{"compound": "Sc₂RuAl", "space_group": "P4/mmm", "system": "pressurized to 1.5 GPa", "method": "AM05", "volume [Å³/atom]": 17.2}
{"compound": "Ru₂Ga₃", "space_group": "I4/mmm", "system": "+1.5% [100] uniaxial strain", "method": "GGA-PBEsol", "remark": "without LO-TO splitting", "highest zone-center phonon [cm-1]": 239}